We ran PBEsol on HSE06 geometries on the Cr(Ti) defect in antiferrodistortive SrTiO3 (charge -1, spin 3/2, about C1 symmetry, nucleus: Ti with 6 O at 1.91 to 2.02 Å, 3.88 Å from the atom with the most spin, mean of 3 alike) (remark: not checked against measurements; some of the distortion may be the host's own; its structure isn't quite that of the measured centre) and found that its quadrupole coupling constant eQV_zz/h for titanium-47 is -4.67 MHz.